formula & symmetry & theory & result \\
\hline
tetragonal Cu$_{2}$BeSiS$_{4}$ & No. 121 & r²SCAN & electronic contribution to the dielectric constant 6.58; vibrational part of the static dielectric constant 2.03; refractive index n 2.57; birefringence δ 0.155; normal-incidence reflectance below the band gap 0.193; electronic polarizability 20.6 Å³ per formula unit \\
Sr2Cu(AsO4)2 & C2/m & r²SCAN & first-neighbor distance r(As–O) 1.66 Å; first-neighbor distance r(Cu–O) 1.94 Å; first-neighbor distance r(Sr–O) 2.45 Å \\
triclinic CaS$_{2}$O$_{7}$ & No. 2 & r²SCAN & centre of the most intense infrared absorption band 1265 cm^-1; intensity of the strongest IR band 1368 km/mol; total IR intensity 5705 km/mol; highest polar longitudinal optical phonon frequency 1357 cm^-1 \\
monoclinic ordered Sn$_{0.5}$Si$_{0.5}$PO$_{4}$ & No. 12 & r²SCAN & first-neighbor distance r(P–O) 1.51 Å; first-neighbor distance r(Si–O) 1.72 Å; first-neighbor distance r(Sn–O) 2.54 Å \\